Within r²SCAN with HSE06 band edges, a V_Bi center in Bi4Cu4S9 in Pnma (Wyckoff 4c, x = 0.41, y = 0.25, z = 0.9, in the chemical potential limit that most favors the defect) (remark: further charges may be stable) is found to have a formation energy with Fermi level in mid gap of 0.81 eV. Within HSE, the (100) surface of BaCaSn2O6 in Pmn21 (ending in BaCaO2 over O, from the bulk band edges) is found to have an electron affinity of 1.8 eV. Within r²SCAN, the Ag3Sn(111) surface in Fm-3m (terminated by half a plane of Sn, with Ag beneath) is found to have a work function of 4.5 eV. the Ba6Mg7F26(011) surface in Immm (terminated by Ba (out of BaF2), with 2 F beneath, from the bulk band edges) was studied in r²SCAN, where its ionization potential equals 7.9 eV. The (0001) surface of Zr5Pt3 in P63/mcm (ending in half a plane of Zr over Zr3Pt3) was studied in r²SCAN, where its outer atoms move out from slab middle (Zr) equals -0.01 Å. Interstitial Cu in Pd(IO3)2 in Pbca was studied in HSE, where its transition level above valence band (+2/+1) equals 0.40 eV, its transition level below conduction band (+2/+1) equals 2.45 eV, its transition level above valence band (+1/0) equals 2.11 eV and its transition level below conduction band (+1/0) equals 0.74 eV. The Na_Cd–Ag_Cd pair in cubic CdTe was studied in HSE, where its metastable transition level above valence band (0/-1) equals 0.66 eV, its metastable transition level below conduction band (0/-1) equals 0.85 eV, its metastable transition level above valence band (-1/-2) equals 0.59 eV and its metastable transition level below conduction band (-1/-2) equals 0.92 eV. Within r²SCAN, the (010) surface of Sr2Ta2O7 in Cmc21 (ending in Sr over O) is found to have a surface energy of 0.6 J/m². the La4CuO7(20-1) surface in C2/m (O-terminated, with La beneath) was studied in r²SCAN, where its filled surface states above valence top equals 0.14 eV and its tensile surface stress averaged over directions equals 2.6 N/m. A Be_i center in CdBe2Se3 in Fdd2 (growth conditions giving the lowest defect formation energy) was studied in r²SCAN with HSE06 band edges, where its formation energy with Fermi level at valence band top (charge -4) equals 17.11 eV. Pb2Mn3O8 in C2/m was studied in r²SCAN+U+rVV10, where its sizes of spin moments (with spin-orbit coupling, Mn) equals 2.63 μB and its net spin moment (with spin-orbit coupling) equals 8.99 μB per formula unit. Within r²SCAN+rVV10, a neutral In vacancy in ZnIn2Se4 in I-4 (site 2c at 0 0.5 0.25, In-rich) is found to have a unrelaxed formation energy of 4.95 eV and a change of net moment of 1 μB. the LaSb3O9(100) surface in Cmcm (terminated by 2 O, with LaSb3O5 beneath) was studied in r²SCAN, where its surface energy equals 1.2 J/m². the black P(010) surface in Cmce (P-terminated, with P beneath) was studied in r²SCAN+rVV10, where its outer atoms move out from slab middle (P) equals -0.01 Å. Within RPA+ on HSE06's orbitals, Pt migration by the interstitial mechanism in ZrO2 (monoclinic, charge +2) (remark: this method missed its lab check) is found to have a migration barrier (along [1 0 1]) of 3.89 eV. Within r²SCAN, the Sc2Rh2Ga3(010) surface in C2/m (Sc2Rh2Ga3-terminated, with Sc2Rh2Ga3 beneath) is found to have an outer atoms move out from slab middle (Rh) of -0.13 Å, an outer atoms move out from slab middle (Ga) of 0.08 Å and an outer atoms move out from slab middle (Sc) of -0.16 Å. A H_i center in niocalite Ca7NbSi4O17F (growth conditions giving the lowest defect formation energy) was studied in r²SCAN with HSE06 band edges (remark: further charges may be stable), where its formation energy with Fermi level in mid gap equals 1.12 eV. the Ba3In4Sn4(100) surface in Immm (Ba3In4Sn4-terminated, with Ba3In4Sn4 beneath) was studied in r²SCAN, where its work function equals 3.1 eV. CuAlSnSe4 in I-4 was studied in r²SCAN+rVV10 with HSE06 band edges, where its p type limit above valence band equals 0.31 eV and its n type limit below conduction band equals 0.53 eV. CaP3 in P-1 was studied in r²SCAN, where its nearest neighbours (P–P) equals 2.18 Å and its nearest neighbours (Ca–P) equals 2.91 Å. A V_P center in MgSiP2 in Pna2_1 (under growth conditions most conducive to the defect, on the 4a site at (0.1, 0.15, 0.4)) was studied in r²SCAN with HSE06 band edges (remark: further charges may be stable), where its formation energy with Fermi level in mid gap equals 2.83 eV. A Te_Hg center in Hg2BeTe3 in Cmc2_1 was studied in HSE, where its transition level above valence band (+2/+1) equals 0.08 eV, its transition level below conduction band (+2/+1) equals 1.14 eV, its transition level above valence band (+1/0) equals 0.15 eV, its transition level below conduction band (+1/0) equals 1.07 eV, its transition level above valence band (0/-2) equals 1.02 eV and its transition level below conduction band (0/-2) equals 0.20 eV. Within r²SCAN with HSE06 band edges, O vacancy in reidite (ZrSiO4) in I41/a (in the growth that favours it most) is found to have a formation energy with Fermi level at valence band top (charge +2) of -5.92 eV, a formation energy with Fermi level at valence band top (charge +1) of -1.88 eV, a formation energy with Fermi level at valence band top (charge 0) of 1.61 eV, a formation energy with Fermi level at valence band top (charge -1) of 6.89 eV and a formation energy with Fermi level at valence band top (charge -2) of 12.86 eV. Ge vacancy in SrGa2Ge2O8 in P21/c (site 4e at 0.44 0.7 0.06, in the growth that favours it most) was studied in r²SCAN with HSE06 band edges (remark: further charges may be stable), where its formation energy with Fermi level in mid gap equals 5.88 eV. Within r²SCAN with HSE06 band edges, a S_O center in periclase (MgO) (growth conditions giving the lowest defect formation energy) (remark: further charges may be stable) is found to have a formation energy with Fermi level at valence band top (charge +1) of 1.68 eV and a formation energy with Fermi level at valence band top (charge 0) of 2.85 eV. F on O's site next to Y on Hf's site in HfSiO4 in I41/amd was studied in HSE, where its metastable transition level above valence band (0/-1) equals 6.68 eV and its metastable transition level below conduction band (0/-1) equals 0.56 eV. the C20H28N8Na2NiO6(101) surface in P-1 (terminated by 2 H, with C2NH2 (out of C4ONH5), NH2, C, H, C, NH2, C2OH3 (out of C4ONH5), C2N, C2OH and O beneath, from the bulk band edges) was studied in r²SCAN+rVV10, where its ionization potential equals 4.7 eV. Within r²SCAN+rVV10 with HSE06 band edges, Re on W's site in WMoTe2Se2 in P-6m2 (in the growth that favours it most) is found to have a formation energy with Fermi level in mid gap of 1.27 eV. Within r²SCAN, a dilute Al impurity in Cu3AsS4 in P-43m (remark: it replaces As; with a chemical potential of -0.7 eV for the replaced atom) is found to have a heat of solution from its element of -3.67 eV. Within r²SCAN+rVV10, an electron trapped by its own lattice distortion in InAl2As3 in Cc (remark: no self-trapped carrier was found) is found to have a trapping energy of 0.00 eV. A Ti_Ta center in Li7TaO6 in R3 (growth conditions giving the lowest defect formation energy) was studied in r²SCAN with HSE06 band edges, where its formation energy with Fermi level in mid gap equals -0.28 eV. Within r²SCAN+rVV10 with HSE06 band edges, a S_Se center in Sn2P2Se6 in P2_1/c (Wyckoff position 4e (0.1, 0.19, 0.94), at the chemical potential limit most favorable to the defect) (remark: further charges may be stable) is found to have a formation energy with Fermi level at valence band top (charge 0) of -0.06 eV and a formation energy with Fermi level at valence band top (charge -2) of 3.20 eV.